Calculated properties

hybrid DFT (HSE06) run on Ge1 In1 in Fd-3m, No. 227 finished: electronic DOS in a window of about ±0.2 eV centered on the Fermi energy = 0.440 states/eV per atom
HSE03 run on Mg1 Mn2 O7 Zn4 in R3m, No. 160, on the lattice of MgCd2Zn4O7 finished: maximum local spin moment = 4.286 Bohr magnetons
DFT (r2SCAN) run on Cd1 Cu2 Sn1 Te4 in I-42m, No. 121 finished: lowest zone-centre optic mode frequency (negative when imaginary) = 44.07 cm^-1
mBEEF run on Ag2 Ba1 Ca1 Cd2 in P-3m1, No. 164 finished: calculated energy gap = 0.00 eV
DFT (r2SCAN) run on As1 Ga3 P2 in C222, No. 21 finished: mean atomic volume = 21.0 Å³/atom
DFT (r2SCAN) run on Cs1 Nb1 Te4 Tl2 in I-42m, No. 121 finished: directionally averaged hole effective mass (harmonic mean) = 0.538 m_0
HSE12 run on MoC in Cmcm, at 4 GPa (remark: without LO-TO splitting) finished: highest optical phonon frequency at Γ = 576 cm^-1
DFT (r2SCAN) run on Au1 Mo1 Zr2 in Fm-3m, No. 225, +2% biaxial strain in the (001) plane finished: mean atomic volume = 19.4 Å³/atom